Simulation summary

We ran r²SCAN+U on bismuth magnesium cobalt oxide (BiMgCoO$_5$) (P2$_1$/c) and found that its largest spin magnetic moment in an atom-centered sphere is 2.88 μ_B, its average spin splitting in the highest 1 eV of occupied states is 0.020 eV, its splitting between spin-up and spin-down bands averaged over the bottom 1 eV of empty states is 0.026 eV and its ΔE (lowest non-altermagnetic order minus lowest altermagnetic order) is 0.4 meV per magnetic atom.

We ran r²SCAN+U on barium iron platinum oxide (Ba$_3$Fe$_2$PtO$_9$) (P-3m1) and found that its largest spin magnetic moment in an atom-centered sphere is 3.82 μ_B.

When Y8NiGa2 (C2/m) is calculated with r2SCAN, the largest spin magnetic moment in an atom-centered sphere is 0.36 μ_B.

When sodium protactinium plutonium nitride (Na$_3$PaPu$_2$N$_6$) (C2/m) is calculated with r2SCAN, the largest spin magnetic moment in an atom-centered sphere is 3.10 μ_B.

When NiFe$_2$P$_2$O$_8$ (P2$_1$) is calculated with r²SCAN+U, the largest spin magnetic moment in an atom-centered sphere is 3.49 μ_B, the average spin splitting in the highest 1 eV of occupied states is 0.004 eV, the splitting between spin-up and spin-down bands averaged over the bottom 1 eV of empty states is 0.007 eV and the ΔE (lowest non-altermagnetic order minus lowest altermagnetic order) is 0.8 meV per magnetic atom.

We ran r2SCAN on Ca3Fe4Ge4 (I-43m) and found that its largest spin magnetic moment in an atom-centered sphere is 2.65 μ_B and its ΔE (lowest non-altermagnetic order minus lowest altermagnetic order) is -70 meV per magnetic atom.

When Ti4CoNiAs2 (Pm) is calculated with r2SCAN, the largest spin magnetic moment in an atom-centered sphere is 0.60 μ_B.

When CuICl2 (P-1) is calculated with r²SCAN+rVV10, the largest spin magnetic moment in an atom-centered sphere is 0.56 μ_B.

When manganese nickel phosphide (MnNi$_2$P) (Pnma) is calculated with r2SCAN, the largest spin magnetic moment in an atom-centered sphere is 3.72 μ_B and the ΔE (lowest non-altermagnetic order minus lowest altermagnetic order) is -89 meV per magnetic atom.

We ran r²SCAN+rVV10 on ReK$_2$Cl$_4$F$_2$ (I4/mmm) and found that its largest spin magnetic moment in an atom-centered sphere is 1.35 μ_B.

We ran r²SCAN+U+rVV10 on CsRbFeI4 (P-1) and found that its largest spin magnetic moment in an atom-centered sphere is 3.57 μ_B.

When inverse spinel nickel indium sulfide (Imma) is calculated with r2SCAN, the largest spin magnetic moment in an atom-centered sphere is 1.43 μ_B and the ΔE (lowest non-altermagnetic order minus lowest altermagnetic order) is -31 meV per magnetic atom.

When Cr$_2$CaSr$_4$O$_6$S$_2$ (P-4m2) is calculated with r2SCAN, the largest spin magnetic moment in an atom-centered sphere is 2.24 μ_B and the ΔE (lowest non-altermagnetic order minus lowest altermagnetic order) is -3.1 meV per magnetic atom.

When nickel iridium oxide (NiIrO$_4$) (P2/c) is calculated with r²SCAN+U, the largest spin magnetic moment in an atom-centered sphere is 1.52 μ_B.

We ran r²SCAN+rVV10 on ordered Rb$_{0.5}$K$_{1.5}$PaSe$_3$ (C2/m) and found that its largest spin magnetic moment in an atom-centered sphere is 0.95 μ_B.

We ran r2SCAN on Co$_2$SrAsN (Cmcm) and found that its largest spin magnetic moment in an atom-centered sphere is 1.43 μ_B and its ΔE (lowest non-altermagnetic order minus lowest altermagnetic order) is -60 meV per magnetic atom.